{"compound": "Tl4V2O7", "space_group": "R-3m", "method": "r²SCAN", "effective mass of electrons [m_e]": 1.93}